Crystal; Symmetry; System; expt.; Method; Result
MnCu4Al5 intermetallic; Imma; -; -; DFT-PBE; net spin moment 0.23 μB per atom
lithium fluoride LiF; F-43m; 6 GPa; LiF (Fm-3m) at ambient pressure: band gap 13.7 eV (single crystal, direct); DFT (LDA); calculated band gap Eg 8.07 eV
Gd3AlC; Pm-3m; +1% biaxial strain in the (001) plane; -; DFT (LDA); net spin moment 4.25 μB per atom
VGeO4; Cmmm; -; -; DFT-PBE; "N(E) within ~0.2 eV of EF 0.459 states/eV per atom; spin polarisation in the vicinity of the Fermi level 94.18 %; maximum spin magnetic moment on a single atom 0.973 Bohr magnetons"